| Crystal | System | Method | Remark | Mass-weighted displacement ΔQ between the charge states (+2/+1) [amu^½ Å] | Largest displacement of an atom between the charge states (+2/+1) [Å] |
|---|---|---|---|---|---|
| anatase (TiO₂) | Cr atom occupying a Ti lattice site, total magnetic moment 2 μB for q = +2 and 1 μB for q = +1 | HSE06 hybrid DFT | the same atoms are lower as another defect; the spin is unsure | 2.33 | 0.21 |